Computed values

With r2SCAN+rVV10, we obtain for the band of the O-H stretch of hydrogen-bonded OH bonded to Si (the 3rd highest in wavenumber of 3 such; one mode per cell) at the reacting site after the step O-H* + SiMe3(NC4H8) → O-SiMe2(NC4H8)* + CH4 on amorphous SiO2 surface with 4.1 OH groups per nm² (cell covering 1.5 square nanometres) (remark: one small patch, and a learned potential made the glass; the product may have lower forms) a ⟨d⟩ of the stretching bonds of 1.042 Å, a Cartesian force constant of the bonded pair projected onto the bond axis of 20.7 eV/Å² and a hydrogen-bonded H···N separation of 1.60 Å.